With DFT (r2SCAN), we obtain for the (111) surface plane of Cu3Au-type Pd₃Sn a surface energy γ of 1.28 J m⁻².
Calculations on the (110) surface plane of As₂S₃ (arsenic(III) sulfide) (space group I2₁3) with r2SCAN+rVV10 (remark: may be polar) yield a surface energy γ of 0.24 J m⁻².